DFT results

DFT (PBEsol) gives the (111) surface of CaSr3 (space group Pm-3m) (13.6 Å film) (remark: doubtful: it includes the strain energy of another functional's geometry) an E_surf of 0.39 J m⁻².
DFT (PBE) gives the orthorhombic Mo1 Ti1 (100) surface (space group Cmmm) (slab thickness = 9.5 Å) an E_surf of 2.43 J m⁻².
vdW-DF-cx predicts that the tetragonal hafnium oxide (100) surface (space group P42/nmc) (slab thickness = 7.1 Å) has an E_surf of 1.46 J m⁻².
DFT (PBEsol) gives the Cu2Sb-type manganese aluminum germanide (001) surface (space group P4/nmm) (slab thickness = 11.7 Å) an E_surf of 1.48 J m⁻².